r²SCAN predicts that RbMgHF₂ (space group P4/mmm) has a hole mass (in the ab plane) of 2.4 m_e and a hole mass (along c) of 2.2 m_e.

r²SCAN gives SrAg(SO4)2 (space group P-1) a hole mass (at 16° from the normal to the bc plane) of 5.3 m_e, a hole mass (at 16° from [11−1]) of 6.3 m_e and a hole mass (at 5° from [111]) of 15 m_e.

r²SCAN+rVV10 gives KNaSrBr4 (space group Imma) a hole mass (along b) of 2.6 m_e, a hole mass (along c) of 4.9 m_e and a hole mass (along a) of 18 m_e.

r²SCAN+rVV10 predicts that ZnIn₂Te₂Se₂ (space group P1) has a hole mass (at 10° from [01−1]) of 0.17 m_e, a hole mass (at 15° from the normal to the bc plane) of 0.94 m_e and a hole mass (at 19° from the normal to the ac plane) of 3.5 m_e.

r²SCAN+rVV10 gives C12H28Cd3N30O2 (space group C2) a hole mass (at 4° from c) of 11 m_e.

r²SCAN+rVV10 gives ordered LiIn₀.₅Al₀.₅Te₂ (space group I4̄) a hole mass (in the ab plane) of 0.85 m_e and a hole mass (along c) of 0.73 m_e.

r²SCAN+U predicts that FePaV2O6 (space group P1) has a hole mass (at 21° from the normal to the bc plane) of 7.5 m_e and a hole mass (at 7° from [011]) of 38 m_e.

r²SCAN predicts that KBi₂CuS₄ (space group Cmc2₁) has a hole mass (along a) of 0.46 m_e and a hole mass (along c) of 7.2 m_e.

r²SCAN+U predicts that RbV(SO₄)₂ (space group P3̄) has a hole mass (in the ab plane) of 3.9 m_e.

r²SCAN+rVV10 predicts that RbMgAuSe₂ (space group Cmme) has a hole mass (along a) of 0.29 m_e, a hole mass (along c) of 1.8 m_e and a hole mass (along b) of 4.8 m_e.

r²SCAN+rVV10 gives Ag2SnTe3 (space group Cmc21) a hole mass (along b) of 0.67 m_e, a hole mass (along c) of 0.74 m_e and a hole mass (along a) of 1.9 m_e.

r²SCAN+rVV10 gives C₁₀H₈N₄I₄ (space group P1̄) a hole mass (at 11° from [1−10]) of 2.1 m_e, a hole mass (at 19° from [101]) of 6.2 m_e and a hole mass (at 17° from [11−1]) of 18 m_e.

r²SCAN gives AgCd(SO₄)₂ (space group C2/m) a hole mass (along b) of 1.4 m_e, a hole mass (at 2° from a) of 2.0 m_e and a hole mass (at 2° from the normal to the ab plane) of 2.1 m_e.

r²SCAN predicts that BaSrSi (space group Pnma) has a hole mass (along b) of 1.8 m_e, a hole mass (along c) of 1.9 m_e and a hole mass (along a) of 2.1 m_e.

r²SCAN gives Be₄H₇F (space group Pmn2₁) a hole mass (along c) of 1.5 m_e, a hole mass (along b) of 2.5 m_e and a hole mass (along a) of 8.4 m_e.

r²SCAN+rVV10 gives C6H12CuN2O8 (space group Fdd2) a hole mass (along b) of 4.1 m_e, a hole mass (along a) of 9.0 m_e and a hole mass (along c) of 19 m_e.

r²SCAN+rVV10 gives Tl2(SeO3)3 (space group P21/c) a hole mass (at 13° from the normal to the bc plane) of 12 m_e, a hole mass (at 13° from c) of 23 m_e and a hole mass (along b) of 27 m_e.

r²SCAN+rVV10 predicts that SrCuTaS4 (space group P21/m) has a hole mass (at 5° from the normal to the bc plane) of 1.6 m_e, a hole mass (along b) of 2.9 m_e and a hole mass (at 5° from c) of 8.4 m_e.

r²SCAN+rVV10 predicts that ordered Cs₀.₅Rb₀.₅OsO₄ (space group C2/m) has a hole mass (along a) of 6.5 m_e and a hole mass (along b) of 9.1 m_e.

r²SCAN+rVV10 predicts that Rb₃SbH₂ (space group P1̄) has a hole mass (along b) of 1.4 m_e and a hole mass (along a) of 5.8 m_e.

r²SCAN predicts that K3FeO2 (space group P41212) has a hole mass (along c) of 5.9 m_e.

r²SCAN+rVV10 gives Ca₃GeSe₄ (space group Pmm2) a hole mass (along c) of 0.29 m_e and a hole mass (along a) of 0.50 m_e.

r²SCAN+U gives Mg3Ni3MnO8 (space group R-3m) a hole mass (in the ab plane) of 4.6 m_e and a hole mass (along c) of 1.6 m_e.

r²SCAN+rVV10 predicts that KTlCdCl6 (space group P312) has a hole mass (in the ab plane) of 5.8 m_e and a hole mass (along c) of 31 m_e.